* Bi2VCr (space group P-3m1, no. 164): DFT (PBEsol) net magnetic moment μ 1.19 μ_B/atom
* AgCo2Ir (space group P3m1, no. 156): revPBE net magnetic moment μ 0.93 μ_B/atom